Formula; Space group; Method; Result; measured
C8H9CoNO6; P-1; r2SCAN+rVV10; "m*_DOS (electrons) 19 m_0; CB effective density of states at 300 K 2e+21 cm^-3; energy difference from the first conduction band to the next with the same spin 0.36 eV; valence band DOS mass 27 m_0; hole effective density of states (Nv) at 300 K 3.4e+21 cm^-3; valence-band separation E_v1 − E_v2 within the VBM spin channel 0.07 eV"; -
Mg5IrAu2; Pbam; DFT-r2SCAN; "average net Bader charge per Mg atom 1.56 e; average net Bader charge per Ir atom -3.28 e; average net Bader charge per Au atom -2.26 e"; -
CuMo3Na4O12; P-1; r2SCAN+U; "energy above the convex hull 13 meV per atom; D_calc 3.73 g/cm^3"; -
YAgZn3; Cmcm; DFT-r2SCAN; "average net Bader charge per Y atom 1.73 e; average net Bader charge per Ag atom -0.79 e; average net Bader charge per Zn atom -0.31 e"; -
C2CaCsO6; C2/c; DFT-r2SCAN; magnetic moment per atom 0.10 Bohr magnetons per atom; -
MgPtZn2; Fm-3m; DFT-r2SCAN; "absorptive part of the interband relative permittivity at 0.5 eV 33; absorptive part of the interband relative permittivity at 0.75 eV 30; absorptive part of the interband relative permittivity at 1 eV 14; absorptive part of the interband relative permittivity at 1.25 eV 6.4; absorptive part of the interband relative permittivity at 1.5 eV 3.8; absorptive part of the interband relative permittivity at 2 eV 1.9"; -
Au6Ca2Pd; P-3m1; DFT-r2SCAN; "elastic tensor component C11 146 GPa; elastic tensor component C12 83.1 GPa; elastic tensor component C13 83.6 GPa; elastic tensor component C33 131 GPa; elastic tensor component C44 9.9 GPa; elastic tensor component C14 7.2 GPa"; -
C2Cl4N3P; Cmcm; r2SCAN+rVV10; "dE_g/dP -116 meV/GPa; computed change in band gap per unit volumetric strain 1.44 eV; computed dE_g^dir/d ln V 1.38 eV; B 12.4 GPa"; -
monoclinic Cu2S3Si; -; DFT-r2SCAN; "shear modulus of elasticity 39.5 GPa; modulus of elasticity in tension 103 GPa; transverse contraction ratio 0.31; D_calc 3.99 g/cm^3; B 88.6 GPa; universal anisotropy factor A_U 0.72"; density 3.63 g/cm³ (low-temperature)
Al2Fe8Si; C2/m; DFT-r2SCAN; elastic tensor component C46 53.3 GPa; -
ordered MoTe0.5Se1.5; P3m1; r2SCAN+rVV10; "Se 4p orbital occupancy per atom 4.2; selenium 4p band centre (filled states only, valence band top at zero) -3.59 eV"; -
GeScTe3; P21/m; r2SCAN+rVV10; "absorptive part of the interband relative permittivity at 3 eV 16; absorptive part of the interband relative permittivity at 5 eV 8.1"; -